Simulation summary

At the DFT (PBE) level, a neutral Ti-on-Sn antisite in Ti4Mo2AlSn (R-3m) (32-atom cell) shows an avg. 1NN radial relaxation around the defect (+ outward, − inward) of -0.076 angstrom and a maximum host-atom displacement Δr_max of 0.081 angstrom.

According to DFT (PBEsol), SrInAl₂Sb (P3m1) has a DOS within ~0.2 eV of E_F of 0.317 states/eV per atom.

At the DFT (PBE) level, ordered Mg₀.₂₅Zn₀.₇₅O (Amm2) (remark: doubtful) shows a mean electronic dielectric constant ε_∞ of 4.149.

According to SevenNet-0 (machine-learned potential), Ti₂TaPd₃Si₃ (Amm2) has a Debye characteristic temperature from elastic data of 294.0 K.

At the HSE06 hybrid DFT level, α-Ge₃N₄ shows a calculated largest eigenvalue gap in the neighborhood of the Fermi level of 3.825 eV and a calculated E_LUMO − E_HOMO of 3.825 eV.

At the PBE+D3 level, a C dopant on a N site (site 3 of 8) in ordered Ge₁.₅Si₁.₅N₄ (Pm) (on 1 of 16 sublattice sites) (remark: doubtful: it includes the strain energy of another functional's geometry) shows a substitution energy E_sub of 2.8 eV.

According to DFT-LDA, In₃Al₃SbP₂As₃ (P31m) (remark: doubtful: it includes the strain energy of another functional's geometry) has a formation energy per atom of -0.3 eV atom⁻¹.

At the r2SCAN+rVV10 level, ordered Sb₂Se₁.₅Te₁.₅ (Pm) shows a calculated largest eigenvalue gap in the neighborhood of the Fermi level of 0.371 eV and a calculated E_LUMO − E_HOMO of 0.371 eV. As measured, Sb2Se1.5Te1.5 (alloy) has an optical gap of 0.09 eV (optical properties).